crystal & symmetry & theory & atomic volume [A^3/atom] \\
\hline
trigonal Ca3MoO5 & P3 & DFT-r2SCAN & 13.1 \\
LuTiO3 perovskite & - & r²SCAN+U & 11.3 \\
hexagonal Cm6NiSb2 & P-6 & DFT-r2SCAN & 28.4 \\
Mg3Mn2Al3 & P4/mmm & DFT-r2SCAN & 17.0 \\